Calculated properties

We ran PBEsol+SOC on ordered CoNiGe$_{0.5}$Si$_{0.5}$ [P4mm, #99] and found that its N(E) within ~0.2 eV of E$_F$ is 1.160 states/eV per atom, its highest spin magnetic moment among all atomic sites is 0.386 μB and its largest magnitude of the atomic orbital moment μ$_L$ is 0.047 μB.